Simulation summary

We ran r²SCAN on ScHf3Pt4 (space group Pm) and found that its permittivity at 633 nm (ε1) is 6.6 and its permittivity at 633 nm (ε2) is 16.